Simulation summary

Compound & Symmetry & Case & Theory & Remark & Result \\
\hline
a parallel bilayer of MoS2 sliding from AbA BcB to AbA CaC stacking & - & at -1% biaxial strain, sites lettered from the bottom, anions in capitals & DFT-LDA & not checked against measurements; the LDA lacks long-range dispersion & interlayer adhesion energy 12.60 meV/Å^2 \\
amorphous In-Ga-Zn oxide (In:Ga:Zn = 2:2:1) & - & O atom (bonded to 3 Ga at 1.84 to 2.07 Å), defect-free, quenched sample 7 & r2SCAN meta-GGA & such values missed their lab check; a learned potential made the glass & ¹⁷O QCC (C_Q) 3.25 MHz; electric field gradient asymmetry parameter 0.47 \\
HfZrO4 & Pc & interstitial H next to interstitial O, an ordered alloy, in its lowest form at each charge & DD-r²SCAN & not checked against measurements & algebraically smallest eigenvalue of P$_{ij}$, the elastic dipole tensor, in the +1 charge state with E$_F$ at the valence-band edge (positive if the crystal expands) 3.3 eV; intermediate principal value of the elastic dipole tensor (positive = expansive) for charge state +1, Fermi level at the VBM 10.2 eV; highest principal component of the elastic dipole tensor, P$_{max}$ (charge state +1, Fermi level at the valence band maximum, positive for expansion of the host) 19.2 eV \\
(01$\bar{1}$2) surface of α-AlF$_3$ at its hexacoordinate site & - & reaction Al(dmae)* + F* + Hdmae(g) → Al(dmae)2* + HF(g) (dmae = 2-dimethylaminoethoxide) at a top Al atom (originally bonded to 6 F), 1.92 nm² surface cell & RPBE//r²SCAN+rVV10 & not checked against measurements; crowded by its periodic images & reaction energy for uptake of the ligand 1.33 eV \\
a-Ta$_2$O$_5$ with a surface OH coverage of 4.7 per nm² & - & reaction MoCl5 → MoCl4* + Cl* at a full inhibitor layer of ethanol (bound by EtOH + OH* → C2H5O* + H2O; 4.7 per nm²), 1.27 nm² periodic slab, gas held at 10 Pa & transition-state theory on HSE06-D3(BJ)//r²SCAN+rVV10 & not checked against measurements; an unconfirmed saddle; one patch of a glass that a learned potential made; the slab has a lower form; with estimated vibrations & log10 of the rate constant from the adsorbed state in s⁻¹ at 400 °C 10.0 \\
initially bare Ir(111), after adsorbing 5.2 Br per nm² & - & reaction Br(g) → Br(surface), 0.76 nm² cell & rev-vdW-DF2//r²SCAN+rVV10 & r2SCAN+rVV10 missed its lab check & integral reaction energy at this coverage, averaged from zero coverage -2.94 eV \\
the gas-phase reaction Ir(allyl)(CO)2 → Ir(allyl)(CO) + CO & - & - & CCSD(T)//PBE0-D3(BJ) & not checked against measurements & ΔH$_{diss}$(298 K) of the bond 233.0 kJ/mol \\
gaseous Co(NMe2)2 & - & name: bis(dimethylamido)cobalt & binary-encounter-Bethe (BEB) theory on Hartree-Fock orbitals with an ωB97M-V threshold & not checked against measurements; its ionization threshold is unsure; Hartree-Fock's electronic state may differ from DFT's & total ionisation cross section σ$_{ion}$ for 8 eV electrons 0.108 Å²; total ionisation cross section σ$_{ion}$ for 10 eV electrons 0.593 Å²; total ionisation cross section σ$_{ion}$ for 12 eV electrons 1.29 Å²; total ionisation cross section σ$_{ion}$ for 15 eV electrons 2.81 Å²; total ionisation cross section σ$_{ion}$ for 20 eV electrons 6.50 Å²; total ionisation cross section σ$_{ion}$ for 30 eV electrons 12.2 Å² \\
C$_6$H$_9$N$_3$O$_2$ in aqueous solution & - & singlet, protonated at amine N and ring N; ligand, in any protonation state: L-histidinate & ωB97M-V/SMD//B3LYP-D4 with no outer waters & - & energy of the highest occupied molecular orbital -8.819 eV; LUMO energy (may be a diffuse state) 1.035 eV; gas-to-solution transfer energy (continuum solvent model) -175.1 kJ/mol; dipole moment 13.22 D \\
NH$_2$/NH$_3$-terminated AlN(0001), with NH$_2$ on 3/4 and NH$_3$ on 1/4 of the topmost Al atoms & - & reaction Mo(C6H6)2 → Mo(C6H6)* + C6H6, 1.00 nm² periodic slab, gas held at 10 Pa & transition-state theory on optB88-vdW//r²SCAN+rVV10 & r2SCAN+rVV10 missed its lab check on sticking probabilities; a lower path may exist; an upper limit; from a constrained structure, not a true saddle; the polar slab has an unscreened field; with estimated vibrations & Arrhenius activation energy referenced to the adsorbed state at 250 °C 1.82 eV; log10 of the rate constant from the adsorbed state in s⁻¹ at 250 °C -5.5 \\
monoclinic HfO$_2$ & - & Ti interstitial defect, ground-state structure at each charge state q & DD-r²SCAN & the supercell may bias an open shell's anisotropy; not checked against measurements & dE_f/dε_∥ ((001) biaxial strain, tension positive, charge state +3, E$_F$ = E$_{VBM}$) -117 meV/%; linear coefficient of E$_f$(ε) for uniaxial stress in the [100] direction, ε > 0 in tension, charge state +3, ε$_F$ at the VBM 67 meV/% \\
free pair of neutral titanium and strontium atoms & - & lowest-energy state found, with respect to the isolated atoms & scalar-relativistic LDA & not checked against measurements & V(r = 2 Å) 0.820 eV; V(r = 2.2 Å) -0.300 eV; V(r = 2.4 Å) -0.791 eV; V(r = 2.6 Å) -0.970 eV \\
low-density a-InGaZnO$_4$ model with ρ = 5.24 g·cm⁻³ & - & O atom (bonded to 1 In, 1 Ga and 1 Zn; 2.98 Å from the defect) at an O vacancy holding one H (charge -1; as H on metal; the missing O was bonded to 1 In, 1 Ga and 1 Zn; nearest metals In at 1.5 Å, Ga at 1.7 Å, Zn at 1.9 Å, Zn at 3.4 Å and Zn at 3.4 Å) & LAK on r²SCAN geometries & such values missed their lab check; a learned potential made the glass; metals trap two of the electrons, and in HSE06 such forms are almost never as stable as charge +1 & ¹⁷O QCC (C_Q) 4.92 MHz \\
one Al atom on free-standing monolayer 1H-MoSe2 with O in place of one Se of the upper face & - & where it lands from below & r²SCAN+rVV10 & - & Bader charge on the Al atom 0.92 e; atomic moment of aluminum by Hirshfeld analysis 0.00 μ_B; total spin magnetic moment 1 μ_B; shortest Al-Se distance 2.65 Å \\
gas-phase dissociative ionization e⁻ + AlF3(SMe2) → AlF2(SMe2)⁺ + F + 2 e⁻ & - & - & ωB97M-V//ωB97X-D3(BJ) & not checked against measurements & reaction threshold energy from thermochemistry at 0 K 13.08 eV \\
gaseous MgH(NMe2) & - & name: (dimethylamido)hydridomagnesium & ωB97X-D3(BJ) & - & Hirshfeld charge of the magnesium atom 0.61 e; Hirshfeld charge q of the H atom bonded only to the central Mg -0.24 e; NMe₂ fragment Hirshfeld charge -0.37 e \\